Ni-Co-Cu compound Ni5Co2Cu4 [Cm, No. 8] / DFT (PBEsol) / formation energy: 0.07 eV per atom
lanthanum rhenium boride (LaRe2B2) [I4/mmm, No. 139] / PET-OMat-S (machine-learned potential) / bulk modulus: 103 GPa
lead(IV) sulfide (PbS2) [P4/nmm, No. 129] / DFT (PBEsol) (remark: without LO-TO splitting) / maximum zone-center phonon frequency (no LO-TO splitting): 207 cm^-1
HgIrF6 [R-3] / DFT (r2SCAN) / density: 7.363 g cm⁻³ / average distance from each atom to its closest neighbor: 1.987 Å / lattice parameter a: 5.163 Å / unit-cell parameter c: 14.85 Å / average Ir-site bond length (6 nearest neighbors): 1.939 Å
Cd2Mg4Se3Te3 [P3m1, No. 156] / DFT (PBEsol) / elastic Debye temperature θ_D: 190.3 K
Y4SnBiS2 [P2/m] / DFT (r2SCAN) / bulk modulus: 69 GPa
Pt-Cu compound PtCu5 [P4/mmm, No. 123] / BLYP / DOS near E_F (about ±0.2 eV): 0.328 states/eV per atom
NbCu7 [Fm-3m] / DFT (PBEsol) / lattice parameter a: 7.352 Å / density: 8.989 g cm⁻³ / average distance from each atom to its closest neighbor: 2.599 Å / shortest bond length from Cu to its first coordination sphere: 2.599 Å / longest center-to-vertex distance in the Cu coordination polyhedron: 2.599 Å